According to HSE06-D3(BJ)//r²SCAN+rVV10, tetrakis(tert-butoxo)hafnium adsorbed on a full inhibitor layer of ethanol (bound by EtOH + OH* → C2H5O* + H2O; 5.9 per nm²), less one molecule per cell, on a-HfO2 with a surface OH coverage of 6.7 per nm² (1.19 nm² supercell) (remark: not checked against measurements; crowded by its periodic images; one patch of a glass that a learned potential made) has a molecular adsorption energy (negative if bound) of -1.17 eV.